Simulation summary

Within SevenNet-l3i5 (machine-learned potential), Cu substituting for W in W [Im-3m] (1 in 32) is found to have a substitution energy of 1.58 eV.